DFT-r2SCAN predicts that Rb2B2As2O7 (R-3m) has a total magnetic moment per atom of 0.00 μB per atom.
r2SCAN+rVV10 predicts that MgGe14MoO32 (Cmmm) has a total magnetic moment per atom of 0.00 μB per atom.
DFT-PBE gives Th3Ir (Pm-3m) a total magnetic moment per atom of 0.00 μB per atom.
DFT-PBE gives Sr2La7In3N3 (Cmmm) a total magnetic moment per atom of 0.00 μB per atom.
DFT-r2SCAN predicts that Ba2ScRh3 (Immm) has a total magnetic moment per atom of 0.00 μB per atom.
optB86b-vdW predicts that PbFCl-type yttrium oxychloride has a total magnetic moment per atom of 0.00 μB per atom.
DFT-PBEsol predicts that NaLuO2 (C2/m) has a total magnetic moment per atom of 0.00 μB per atom.
optB86b-vdW gives TlBiO2Cl2 (Pmma) a total magnetic moment per atom of 0.00 μB per atom.